DFT results

| compound | space group | system | method | remark | result |
|---|---|---|---|---|---|
| In2Al5As6Sb | No. 8 | neutral arsenic antisite on the indium site (next to 1 As and 3 Sb), periodic cell with 42 atoms | r2SCAN | - | average nearest-neighbor outward relaxation at the defect site 0.024 angstrom; maximum displacement of a host atom from its unrelaxed position 0.137 angstrom |
| Ga2Al2NP3 | No. 1 | neutral missing aluminum atom (next to 2 N), periodic cell with 32 atoms | r2SCAN | doubtful: the result may have an error that comes from the set-up or the analysis | average nearest-neighbor outward relaxation at the defect site 0.587 angstrom |
| magnesium platinum telluride MgPtTe | No. 216 | neutral missing magnesium atom, periodic cell with 24 atoms | r2SCAN | - | average nearest-neighbor outward relaxation at the defect site 0.117 angstrom; maximum displacement of a host atom from its unrelaxed position 0.117 angstrom |
| zirconium molybdenum silicide Zr2MoSi2 | No. 127 | neutral missing zirconium atom, periodic cell with 30 atoms | r2SCAN | - | average nearest-neighbor outward relaxation at the defect site -0.120 angstrom; maximum displacement of a host atom from its unrelaxed position 0.190 angstrom |
| Au2AgZn | P4/mmm | neutral Ag-on-Au antisite, 32-atom cell | r2SCAN | - | average nearest-neighbor outward relaxation at the defect site -0.004 angstrom; maximum displacement of a host atom from its unrelaxed position 0.056 angstrom |
| yttrium hafnium oxide Y2HfO5 | No. 15 | neutral missing yttrium atom, periodic cell with 32 atoms | HSE06 | - | average nearest-neighbor outward relaxation at the defect site 0.243 angstrom; maximum displacement of a host atom from its unrelaxed position 0.738 angstrom |
| Cd3ZnS3Te | No. 156 | neutral zinc antisite on the tellurium site, periodic cell with 32 atoms | HSE06 | - | average nearest-neighbor outward relaxation at the defect site -0.124 angstrom; maximum displacement of a host atom from its unrelaxed position 0.308 angstrom |
| gallium aluminum nitride Ga5AlN6 | No. 21 | neutral missing nitrogen atom (next to 4 Ga), periodic cell with 24 atoms | r2SCAN | - | average nearest-neighbor outward relaxation at the defect site -0.064 angstrom; maximum displacement of a host atom from its unrelaxed position 0.089 angstrom |
| Ti2V2C3N | No. 166 | neutral vanadium antisite on the titanium site, periodic cell with 32 atoms | r2SCAN | - | average nearest-neighbor outward relaxation at the defect site -0.018 angstrom; maximum displacement of a host atom from its unrelaxed position 0.060 angstrom |
| Sc2NiZn3 | R-3m | neutral Sc-on-Ni antisite, 24-atom cell | r2SCAN | - | average nearest-neighbor outward relaxation at the defect site 0.094 angstrom; maximum displacement of a host atom from its unrelaxed position 0.114 angstrom |
| magnesium nickel boride MgNi3B | No. 221 | neutral nickel antisite on the magnesium site, periodic cell with 35 atoms | r2SCAN | - | average nearest-neighbor outward relaxation at the defect site -0.124 angstrom; maximum displacement of a host atom from its unrelaxed position 0.141 angstrom |
| Mg3S2Se | No. 9 | neutral selenium antisite on the magnesium site (site 1 of 3), periodic cell with 48 atoms | HSE06 | - | average nearest-neighbor outward relaxation at the defect site 0.120 angstrom; maximum displacement of a host atom from its unrelaxed position 0.165 angstrom |
| indium gallium aluminum arsenide In3Ga4AlAs8 | No. 8 | neutral missing indium atom (site 1 of 3), periodic cell with 32 atoms | r2SCAN | - | average nearest-neighbor outward relaxation at the defect site -0.204 angstrom; maximum displacement of a host atom from its unrelaxed position 0.281 angstrom |
| Ru2CoNi3Al6 intermetallic | No. 156 | neutral aluminum antisite on the nickel site (site 1 of 3), periodic cell with 36 atoms | r2SCAN | - | average nearest-neighbor outward relaxation at the defect site 0.105 angstrom; maximum displacement of a host atom from its unrelaxed position 0.122 angstrom |
| CuAsSe2 | No. 62 | neutral copper antisite on the arsenic site, periodic cell with 32 atoms | rVV10 | - | average nearest-neighbor outward relaxation at the defect site 0.037 angstrom; maximum displacement of a host atom from its unrelaxed position 0.164 angstrom |
| cesium sodium mercury telluride CsNaHgTe2 | No. 119 | neutral sodium antisite on the mercury site, periodic cell with 45 atoms | r2SCAN | - | average nearest-neighbor outward relaxation at the defect site 0.155 angstrom; maximum displacement of a host atom from its unrelaxed position 0.157 angstrom |
| Ag9Al2Sn intermetallic | No. 123 | neutral tin antisite on the aluminum site, periodic cell with 24 atoms | r2SCAN | - | average nearest-neighbor outward relaxation at the defect site 0.052 angstrom; maximum displacement of a host atom from its unrelaxed position 0.083 angstrom |
| La2Y3LuO9 | P3m1 | neutral La vacancy (site 1 of 2), 45-atom cell | r2SCAN | - | average nearest-neighbor outward relaxation at the defect site 0.196 angstrom; maximum displacement of a host atom from its unrelaxed position 0.330 angstrom |
| RuIr intermetallic | No. 8 | neutral missing iridium atom (site 4 of 5), periodic cell with 30 atoms | r2SCAN | - | average nearest-neighbor outward relaxation at the defect site -0.033 angstrom; maximum displacement of a host atom from its unrelaxed position 0.073 angstrom |
| barium indium tantalum oxide BaInTaO5 | No. 15 | neutral indium antisite on the tantalum site, periodic cell with 32 atoms | HSE06 | - | average nearest-neighbor outward relaxation at the defect site 0.147 angstrom; maximum displacement of a host atom from its unrelaxed position 0.401 angstrom |
| Ti4AuSbN2 | P-6m2 | neutral Sb vacancy, 32-atom cell | r2SCAN | doubtful: the cell, or its vacuum, may be too small for this result | average nearest-neighbor outward relaxation at the defect site -0.004 angstrom; maximum displacement of a host atom from its unrelaxed position 0.035 angstrom |
| manganese indium tin oxide MnIn2SnO6 | No. 148 | neutral missing indium atom, periodic cell with 30 atoms | r2SCAN | not the ground state | average nearest-neighbor outward relaxation at the defect site 0.184 angstrom; maximum displacement of a host atom from its unrelaxed position 0.382 angstrom |
| In3AlP3As | No. 25 | neutral missing arsenic atom, periodic cell with 32 atoms | r2SCAN | - | average nearest-neighbor outward relaxation at the defect site -0.281 angstrom; maximum displacement of a host atom from its unrelaxed position 0.521 angstrom |
| HfSnS2Se2 | C2 | neutral S vacancy (2-fold site), 24-atom cell | r2SCAN | doubtful: the result may have an error that comes from the set-up or the analysis | average nearest-neighbor outward relaxation at the defect site 0.495 angstrom |